Calculated properties

We ran PBEsol on La,Y-codoped m-HfO2 (P21/c), 3.12% La and 3.12% Y per cation site, compensating V_O on 1.56% of O sites (fully relaxed, single Hf30LaYO63 SQS) (remark: not checked against measurements) and found that its shortest pseudocubic lattice parameter is 5.119 Å, its pseudocubic lattice parameter bpc, with apc ≤ bpc ≤ cpc is 5.201 Å and its long-axis lattice parameter of the pseudocubic cell is 5.290 Å.
When m-phase ZrO2 (P21/c) containing calcium at 6.25% and molybdenum at 6.25% of all cations (fully relaxed, single Zr28Ca2Mo2O64 SQS) is calculated with LDA (remark: not checked against measurements), the shortest pseudocubic lattice parameter is 5.084 Å, the pseudocubic lattice parameter bpc, with apc ≤ bpc ≤ cpc is 5.187 Å and the long-axis lattice parameter of the pseudocubic cell is 5.226 Å.